DFT results

According to transition-state theory on r2SCAN+rVV10, tetraisopropoxohafnium adsorbed on a full inhibitor layer of bis(dimethylamino)dimethylsilane (bound by SiMe2(NMe2)2 + H* → SiC4H12N* + C2H7N; 2.1 per nm²) on amorphous SiO2 with 4.1 OH per nm² (1.45 nm² cell, gas at 10 Pa) (remark: not checked against measurements; one patch of a glass that a learned potential made; the slab has a lower form; with estimated vibrations) has a log₁₀ of the equilibrium fractional surface coverage of the undissociated molecule at 250 °C, reactions excluded of -7.5.

At the transition-state theory on rev-vdW-DF2//r2SCAN+rVV10 level, RuO4 adsorbed on a full inhibitor layer of methanesulfonic acid (bound by MeSO3H + NH2* → CH3SO3* + NH3; 3.4 per nm²) on a-Si$_{3}$N$_{4}$ slab terminated by NH$_{2}$ (4.3 nm⁻²) and NH (4.3 nm⁻²) (lateral cell area 1.16 nm², under 10 Pa of gas) (remark: not checked against measurements; one patch of a glass that a learned potential made; the slab has a lower form; with estimated vibrations) shows a log₁₀ of the equilibrium fractional surface coverage of the undissociated molecule at 250 °C, reactions excluded of -8.1.

At the transition-state theory on optB88-vdW//r2SCAN+rVV10 level, (1-ethyl-1,4-cyclohexadiene)(ethylbenzene)ruthenium adsorbed on a full inhibitor layer of bis(dimethylamino)dimethylsilane (bound by SiMe2(NMe2)2 → SiC6H17N2* + ½ H2; 1.9 per nm²) on pristine Ru(0001) (lateral cell area 1.57 nm², under 10 Pa of gas) (remark: not checked against measurements; with estimated vibrations) shows a log₁₀ of the equilibrium fractional surface coverage of the undissociated molecule at 250 °C, reactions excluded of -6.6.

At the transition-state theory on rev-vdW-DF2//r2SCAN+rVV10 level, MoCl5 adsorbed on a full inhibitor layer of (dimethylamino)trimethylsilane (bound by SiMe3(NMe2) → SiC5H14N* + ½ H2; 2.0 per nm²), less one molecule per cell, on pristine W(110) (lateral cell area 1.48 nm², under 10 Pa of gas) (remark: not checked against measurements; with estimated vibrations) shows a log₁₀ of the equilibrium fractional surface coverage of the undissociated molecule at 400 °C, reactions excluded of 0.0.